DFT results

Formula & Space group & Theory & Density [g/cm³] & Energy above competing phases [meV/atom] & Cohesive energy [eV/atom] & States at Fermi level [per eV per atom] \\
\hline
Mg4PdCu & I422 & DFT-r2SCAN & 4.07 & 9 & 2.79 & 0.41 \\